With r2SCAN+rVV10, we obtain for SiB6CP6(11-26) surface [R3m, no. 160] a specific surface energy of 2.51 J/m².
Calculations on ReSiB(103) surface [I4mm, no. 107] with r2SCAN yield a specific surface energy of 2.73 J/m².
Calculations on V(Cu)^{0} in CsCuWTe4 [I-4, no. 82] (copper-rich environment) with r2SCAN+rVV10 yield a formation enthalpy of 1.17 eV.
Calculations on P(S) in LiHgZn2AlS5 [P1, no. 1] with r2SCAN+rVV10, against HSE06's band edges yield a donor level below the CBM of 2.19 eV, an acceptor charge transition level referenced to the VBM of 1.01 eV, a distance of the deepest charge transition level from the closer band edge of 1.01 eV, an acceptor-related photoluminescence band maximum ħω_max of 1.78 eV and a classical carrier capture barrier ΔE_b of 1.82 eV.
With the study of a defect (r2SCAN+rVV10, against HSE06's band edges), we obtain for H(i) in Li2Ca2MgSn2Te6 [R3m, no. 160] an E_form (mid-gap Fermi level, growth conditions favoring the defect) of 1.40 eV.
Calculations on Ru7Nb3O20 [Cmmm, no. 65] with r2SCAN yield an incompressibility of 256 GPa.
With r2SCAN+rVV10, we obtain for CoTa2F12·2H2O [P-1] an atomic volume of 11.4 Å3/atom.
With r2SCAN, we obtain for PrRu2Si2(001) surface [P4/nmm, no. 129] a specific surface energy of 1.61 J/m².
With r2SCAN+rVV10, we obtain for BeGa2O4 [Pnma] a magnetic moment of 0.00 μB/atom.
Calculations on TlAgCd2S4 [Pmn21, no. 31] with r2SCAN+rVV10 yield an incompressibility of 59 GPa.
With r2SCAN, we obtain for Sc15CmO24 [R-3, no. 148] an atomic volume of 12.2 Å3/atom.
With r2SCAN, we obtain for NiIr3(20-21) surface [P63/mmc, no. 194] a specific surface energy of 2.49 J/m².
With r2SCAN, we obtain for Na2TcO4F [I41/amd] an energy gain upon hole self-trapping of 1.25 eV and an energy of the self-trapped hole level above the valence band maximum of 2.51 eV.
Calculations on CsCr6Te8 [P-3] with r2SCAN yield an atomic volume of 27.4 Å3/atom.
With HSE06, we obtain for Cs2ScTiO3N [P21/m, no. 11] a calculated band-gap energy of 3.09 eV.
With r2SCAN, we obtain for Y5HfAl3Si6 [Imm2, no. 44] an atomic volume of 19.7 Å3/atom.
Calculations on Cd3GeTe4(331) surface [P-43m, no. 215] with r2SCAN (remark: may be polar) yield a specific surface energy of 0.24 J/m².
Calculations on RbAl3Sn2As6 [I-4m2, no. 119] with r2SCAN+rVV10 yield an atomic volume of 26.3 Å3/atom.
Calculations on Ti4F15 [P21, no. 4] with r2SCAN+U+rVV10 yield a theoretical density of 2.50 g/cm³ and a formation energy with respect to competing phases of 28 meV/atom.
Calculations on VCr4 [I4/m, no. 87] with r2SCAN yield a magnetic moment of 0.00 μB/atom.
Calculations on As on Se's site in wurtzite BeSe [P63mc] with the study of a defect (r2SCAN+rVV10, against HSE06's band edges, with one trapped carrier's self-interaction removed) yield an E_form (mid-gap Fermi level, growth conditions favoring the defect) of 0.06 eV.
With r2SCANh, we obtain for Mg3In28CrN32 [P3m1, no. 156] an atomic volume of 15.0 Å3/atom.
With r2SCAN+rVV10, we obtain for NaNb6Ge6Sb6 [P4/nmm, no. 129] an atomic volume of 19.6 Å3/atom.
With r2SCAN+rVV10, we obtain for Y8Bi5Ge3Te24 [Cm] a theoretical density of 6.25 g/cm³, a formation energy with respect to competing phases of 81 meV/atom, an E_coh of 3.86 eV per atom and a Fermi-level density of states of 0.37 per eV per atom.